Computed values

With RPBE, we obtain for the (114) surface plane of AlAu₃Pd₄ [I4/mmm] a ΔE_ads of undissociated O₂ at the RPBE level of -0.55 eV.

Calculations on the (145̄0) surface plane of Pd₄La₃ [R3̄] with RPBE yield a ΔE_ads of undissociated O₂ at the RPBE level of -4.15 eV.